Crystal; Space group; Functional; Calculated E_g [eV]
BeP4Zn; P21/c, monoclinic; r²SCAN; 1.37
F6Mg2Pd; P42/mnm, tetragonal; HSE06; 4.25
BaTe5Yb4; R-3m, rhombohedral; HSE06; 0.94
Ba8Ca7GdMo8NO47Sr8; P1, triclinic; HSE06; 3.22
Cu12Hg5BeIn12S30; Cm; r2SCANh; 0.75
MnO2Zn; I-42d, tetragonal; HSE06; 2.09
InTe2; P-3m1, trigonal; rev-vdW-DF2; 0.00
Mg6O20Sn7; P-1, triclinic; r²SCAN; 3.03